r²SCAN on r²SCAN+rVV10 geometries run on Rh(111) (clean surface), surface Rh atom (bonded to H and 9 Rh, and to C of the adsorbate; 0.2 Å above the adsorbate-free surface's top heavy atom) beside reacted HCOOH (split into CHO2 (on Rh) and H (on Rh)), surface coverage 1.01 nm⁻² (remark: other products may be lower) finished: ground-state QTAIM charge of Rh = 0.07 e, Rh Bader charge (core-hole state, incl. hole charge) = -0.05 e